Calculated properties

LAK with a full core hole on r2SCAN geometries gives an O atom (of a hydroxyl; neighbours Ga at 2.12 Å (which has 5 O), In at 2.23 Å (6 O), In at 2.27 Å (5 O); H at 0.964 Å; 0.96 Å from the defect) at interstitial H (charge +1; as a hydroxyl; nearest metals In at 2.6 Å, Ga at 2.6 Å, In at 3.0 Å, Ga at 3.0 Å and Zn at 3.5 Å) in underdense amorphous InGaZnO4 of density 5.53 g/cm³ (broadened by 1 eV, energy scale aligned to the experimental peak of ZnO) (remark: not checked against measurements; a learned potential made the glass; includes a lasting rearrangement of the glass) an oxygen K-edge photoabsorption cross section at peak 1 of 3 of 1.34 Mb, a peak absorption cross section at the oxygen K edge (2nd peak out of 3) of 0.62 Mb and an oxygen K-edge X-ray absorption cross section at peak 3 of 3 of 0.51 Mb.